Simulation summary

Ca₂ZrSnN₄ [P2/m], at a pressure of 6 GPa
functional: HSE12s
minimum optical phonon frequency ω_min at the Γ point (imaginary modes negative): 125.3 cm⁻¹

Fe5Ni3 [R32]
functional: DFT-r2SCAN
remark: without LO-TO splitting
highest-frequency Γ mode without LO–TO splitting: 353 cm⁻¹